- amorphous indium gallium zinc oxide with an atomic ratio of In:Ga:Zn = 10:1:1, O atom (neighbours Zn at 2.06 Å (which has 5 O), In at 2.10 Å (5 O), In at 2.17 Å (6 O), In at 2.19 Å (6 O)), defect-free, quenched sample 5: HSE06 ΔSCF on r2SCAN geometries (remark: not checked against measurements; a learned potential made the glass) O 1s core-level binding energy shift relative to the O average in the defect-free film -0.09 eV
- c-indium sesquioxide, Sn–O defect pair (Sn$_\text{In}$–O$_\text{i}$), charge 0, spin 1/2, on the In site with 6 O at a mean 2.19 Å, about C1 symmetry, nucleus: In with 6 O at 2.13 to 2.31 Å, 3.17 Å from the atom with the most spin: DD-PBE0 on HSE06 geometries (remark: this charge is never the stable one) indium-115 quadrupole coupling constant eQV_zz/h 201 MHz, N↑ − N↓ in the atom's Voronoi cell -0.003 electrons
- polar orthorhombic (Pca21) ZrO2 with Er on 6.25% of the cation sites and compensating vacancies on 1.56% of the O sites, (111) film at -2% biaxial strain, one quasi-random Zr30Er2O63 cell, uniform polarization reversal with the polar and spacer layers swapping roles: r2SCAN+rVV10 mean anion displacement between the two polarization states, relative to the cations 0.563 angstrom, effective charge per anion over the polarization reversal path -1.98 e
- a-SiO$_{2}$ surface at a coverage of 4.1 OH/nm², band of the antisymmetric N-C stretch of CH3 bonded to N (mixed with the rock of CH3 bonded to N; one mode per cell) at the reacting site before the step O-H* + (O)2Hf(C5H5)(NMe2)* → (O)3Hf(C5H5)* + HNMe2 (earlier: HfCp(NMe2)3 binds at O-H and loses NMe2 as HNMe2, then the grafted group loses NMe2 as HNMe2 to another O-H), 1.5 nm² cell: GGA-PBEsol (remark: one small patch, and a learned potential made the glass) bond length averaged over the stretching bonds 1.449 angstrom
- oxygen interstitial near the heterointerface of an amorphous Al$_{2}$O$_{3}$ film on amorphous In$_{3}$GaZn$_{2}$O$_{8}$, 3.6 Å into the amorphous Al2O3 from interface 1, bonded to 1 Al + 1 In + 1 O at charge +1, bonded to 3 Al at charge -2: HISS (remark: one site in one model; its depth differs with its charge; the same calculation in HSE06 missed its lab check) trap energy E$_{T}$ − E$_{V}$ for the +1/0 transition, with respect to the a-In$_{3}$GaZn$_{2}$O$_{8}$ valence band 1.33 eV
- gallium zinc oxide (amorphous, 5 Ga per 1 Zn), O atom (bonded to 2 Ga and 1 Zn at 1.87 to 1.96 Å), defect-free, quenched sample 8: r2SCAN with semicore states (remark: such values missed their lab check; a learned potential made the glass) electric quadrupole coupling constant C_Q of the O-17 nucleus 5.93 MHz
- β-gallia [C2/m], Ag incorporated on the Ga sublattice (AgGa), charge -1, spin 1/2, on the Ga site with 6 O at a mean 2.00 Å, about C1 symmetry, nucleus: Ag with 6 O at 2.08 to 2.41 Å, part of the defect and with the most spin: HSE N↑ − N↓ in the atom's Voronoi cell 0.558 electrons, PAW-sphere s spin population of the atom -0.004 electrons, p-projected spin magnetization within the atom's PAW sphere -0.004 electrons, d contribution to the site's PAW-sphere spin magnetisation 0.576 electrons
- amorphous indium gallium zinc oxide with an atomic ratio of In:Ga:Zn = 1:4:1, O atom (neighbours Ga at 1.82 Å (which has 4 O), Ga at 1.90 Å (5 O), Ga at 1.96 Å (5 O); 2.24 Å from the defect) at an O vacancy holding one H (charge +1; as H on metal; the missing O was bonded to 1 In and 3 Ga; nearest metals Ga at 1.9 Å, Ga at 2.1 Å, Ga at 2.5 Å, In at 2.5 Å and Ga at 3.2 Å): HSE06 on r2SCAN geometries (remark: such values missed their lab check; a learned potential made the glass) electric quadrupole coupling constant C_Q of the O-17 nucleus 4.82 MHz, EFG tensor asymmetry 0.49
- clean germanium (001) 2×1 surface under an equibiaxial in-plane strain of −3.0%, neutral Te atom on Ge's site, 1.20 nm² cell: r2SCAN+rVV10 (remark: this method missed its lab check; may include the trapping of the dopant's carrier) energy of the atom in the second layer relative to the ninth layer -2.07 eV, segregation energy from layer 9 to layer 3 (beneath a dimer row), negative if favorable -1.47 eV, E(layer 4, between dimer rows) − E(layer 9) -0.91 eV, segregation energy from the ninth to the sixth atomic layer, negative if favourable -0.39 eV
- the reaction HCHO* → CH2* + O* on Ru(0001) precovered with 1.3 hfac per nm², 1.59 nm² cell, hfac: hexafluoroacetylacetonate: optB88-vdW//rev-vdW-DF2 (remark: the same calculation in rev-vdW-DF2 missed its lab check on clean surfaces' barriers; any barrier to entering the layer is left out) TS energy vs. gas-phase reactant -0.49 eV
- indium gallium oxide (amorphous, 1 In per 1 Ga), O atom (neighbours Ga at 1.85 Å (which has 5 O), Ga at 2.02 Å (5 O), In at 2.19 Å (6 O), In at 2.31 Å (6 O)), defect-free, quenched sample 8, 1 eV broadening, energy scale calibrated to ZnO's measured peak: LAK with a full core hole on r2SCAN geometries (remark: such values missed their lab check; a learned potential made the glass) O K-edge absorption onset at a cross section of 0.25 Mb 532.79 eV, O K-edge XAS centroid (528–548 eV) 538.57 eV, O K-edge XAS peak position (1st of 2 peaks) 534.4 eV, position of the 2nd of 2 oxygen K-edge absorption peaks 543.9 eV
- N in a subsurface interstitial site below the Al-terminated (110) face of TiAl in the γ phase, indices of the four-atom cell, the most weakly bound atom of an adsorbed layer of 4.4 N atoms/nm² (3 per cell), with the others left on the surface, most stable site up to 2.15 Å deep: rev-vdW-DF2 maximum displacement d$_{max}$ of any host atom in response to all N in the supercell 0.27 angstrom, N-induced host strain energy (supercell total for all N atoms) 0.65 eV
- ligand substitution in water (C$_{2}$O$_{4}$²⁻ + [Ir(H$_{2}$O)$_{6}$]³⁺ ⇌ [Ir(C$_{2}$O$_{4}$)(H$_{2}$O)$_{4}$]⁺ + 2 H$_{2}$O), ligand, in any protonation state: oxalate: ωB97M-V/C-PCM//B3LYP-D4 with no outer waters (remark: the same calculation in ωB97M-V/SMD missed its lab check) log10 of the stability constant at 25 °C 40.4
- indium gallium oxide (amorphous, 3 In per 1 Ga), 14 O atoms (those within 4 Å of the defect) at an O vacancy holding two H (charge 0; as two H on metals; the missing O was bonded to 4 In; nearest metals In at 2.2 Å, In at 2.2 Å, In at 2.2 Å, In at 2.4 Å and In at 3.7 Å): r²SCAN (remark: not checked against measurements; a learned potential made the glass) average initial-state O 1s BE shift vs. the same atoms in the defect-free cell -0.02 eV
- monoclinic zirconium oxide, Ir incorporated on the Zr sublattice (IrZr), net spin 2 μB at charge +1 and 1 μB at charge 0: HSE (remark: the spin is unsure; such barriers missed their lab check, and real ones can be far lower) Marcus activation energy for electron capture by the defect in charge state +1 2.14 eV
- aqueous conversion of [Ta(C6H4O2)2(OH)(H2O)2] (pentagonal bipyramidal, singlet, ligand bound by 4 phenolic O) to [Ta(C6H4O2)(C6H5O2)(OH)2(H2O)] (octahedral, singlet, ligand bound by 3 phenolic O, protonated at phenolic O), balanced by liquid water; ligand, in any protonation state: catecholate: ωB97M-V/SMD//B3LYP-D4 with no outer waters (remark: not checked against measurements) standard Gibbs energy difference (products − reactants) at 25 °C -3.5 kJ/mol
- [Cr(C$_{6}$H$_{5}$O$_{7}$)(OH)(H$_{2}$O)$_{2}$]- (solvent: water), octahedral, quartet, ligand bound by 1 alcohol O and 2 carboxyl O, protonated at carboxyl O; ligand, in any protonation state: citrate: ωB97M-V/SMD//B3LYP-D4 with no outer waters ε$_{HOMO}$ -9.320 eV, energy of the lowest unoccupied molecular orbital (which may be diffuse) 0.634 eV, continuum solvation free energy ΔG$_{solv}$ -375.5 kJ/mol, μ (center-of-mass origin) 17.02 D
- divanadium nitride [P$\bar{3}$1m], vacancy-mediated migration of Ta, on V's site, paired with a vacancy of V: RPBE on r2SCAN geometries (remark: not checked against measurements) impurity–vacancy binding energy (positive if attractive) 0.19 eV
- Se on Si's site with added H near the interface of SiO2 on Si(001), 3.7 Å into the Si from interface 1: HSE (remark: one site in one model; one charge is only metastable; this method missed its lab check) thermodynamic transition level ε(+1/0) relative to the Si valence band maximum 1.19 eV, thermodynamic transition level ε(0/-1) relative to the Si valence band maximum 1.34 eV
- Cl/Ge(100) at a coverage of 6.3 nm⁻² (substrate initially bare with p(2×2) buckled dimers), recoil ejection of GeCl from the surface, kick along the outward normal to the group GeCl as a whole, which has 3 Ge-Ge bonds to the surface and whose Ge lies 2.03 Å below the highest atom, 1.28 nm² cell at 0 K: RPBE on r2SCAN geometries (remark: the same calculation in r2SCAN missed its lab check on differences between elements' cohesive energies) unrelaxed removal energy of neutral GeCl (all atoms fixed) 3.73 eV
- La_Mo in free-standing monolayer 2H-MoTe$_{2}$: HSE (remark: a lower bound, as the guest's own compounds aren't counted; not checked against measurements) formation energy when neutral (Mo-rich, with La from double-hcp La) 0.02 eV, formation energy when neutral (Te-rich, with La from double-hcp La) -0.98 eV
- Ta(110) with 0.8 F per nm² on its terrace, etch step *Ta + *F → TaF(g) (the Ta is an adatom, and takes F from the terrace), 1.23 nm² cell: r2SCAN+rVV10 ZPE correction to E$_{a}$ -0.02 eV
- SiO$_{2}$ layer on the 4H-SiC(1$\bar{1}$00) surface, C atom (bonded to 4 Si at 1.86 to 2.03 Å; 2.9 Å from the defect's centre; 1.0 Å into the 4H-SiC from the interface) at interstitial H (charge -1; 1.2 Å into the amorphous SiO2 from the interface) in a stack: r2SCAN ΔSCF on HSE06 geometries (remark: atoms' shifts narrowly missed their lab check; one small model of the interface; its carriers may lie in a trap of the stack's own; atoms move off their sites; the H stays a proton, with its electrons on the stack's own atoms) C 1s core-level shift (CLS) referenced to the average binding energy inside the 4H-SiC with the defect absent -0.64 eV
- uncharged aqueous species [Fe(CH$_{2}$N$_{5}$)(CH$_{3}$N$_{5}$)(OH)$_{2}$(H$_{2}$O)$_{2}$], octahedral, sextet, ligand bound by 2 ring N, protonated at ring N; ligand, in any protonation state: 5-aminotetrazolate: B3LYP-D4/C-PCM with no outer waters bond length r(O-H) at the H bearing the most positive charge 0.971 angstrom, zero-point energy correction 506.6 kJ/mol, iron coordination number (CN) 6